* Sn₂GeSiO₈ in P1̄: PBEsol+D3 mixing energy relative to Ge₃SiO₈ and Sn₃SiO₈ in the C2/m structure 9.614 meV per atom